Computed values

We ran PW6B95-D3(BJ)//ωB97X-D3(BJ) on the reaction of Sc(NH$_{2}$)$_{2}$Cl with NH$_{3}$ to form Sc(NH$_{2}$)$_{3}$ and HCl in the gas phase (remark: the same calculation in ωB97M-V missed its lab check on transition metals' reaction enthalpies) and found that its ΔH of reaction at 298 K is 125.0 kJ mol⁻¹.
When the gas-phase ligand exchange RhF6 + Zn(C2H5)2 → Rh(C2H5)F5 + Zn(C2H5)F is calculated with ωB97M-V//ωB97X-D3(BJ) (remark: not checked against measurements; a species has a lower, rearranged form; a species is a high-lying quartet, not what would really form), the ΔH of reaction at 298 K is -266.1 kJ mol⁻¹, the Gibbs free energy change for the reaction at 100 °C and 1 bar is -278.5 kJ mol⁻¹, the Gibbs free energy change for the reaction at 200 °C and 1 bar is -282.0 kJ mol⁻¹, the Gibbs free energy change for the reaction at 300 °C and 1 bar is -285.6 kJ mol⁻¹ and the Gibbs free energy change for the reaction at 400 °C and 1 bar is -289.2 kJ mol⁻¹.
When the gas-phase protolysis Ru(dmpd)2 + N2H4 → Ru(NH2NH)(dmpd) + Hdmpd (Hdmpd: 2,4-dimethyl-1,3-pentadiene, dmpd: 2,4-dimethylpentadienyl) is calculated with ωB97M-V//ωB97X-D3(BJ) (remark: this method missed its lab check on transition metals' reaction enthalpies), the ΔH of reaction at 298 K is 119.2 kJ mol⁻¹, the Gibbs free energy change for the reaction at 100 °C and 1 bar is 93.6 kJ mol⁻¹, the Gibbs free energy change for the reaction at 200 °C and 1 bar is 87.2 kJ mol⁻¹, the Gibbs free energy change for the reaction at 300 °C and 1 bar is 80.9 kJ mol⁻¹ and the Gibbs free energy change for the reaction at 400 °C and 1 bar is 74.7 kJ mol⁻¹.
When the gas-phase insertion MoO2Br2 + SiHCl → MoO2(SiHBrCl)Br is calculated with CCSD(T)//ωB97X-D3(BJ) (remark: the same calculation in ωB97M-V missed its lab check on transition metals' reaction enthalpies; a species has a lower, rearranged form), the ΔH of reaction at 298 K is -156.4 kJ mol⁻¹.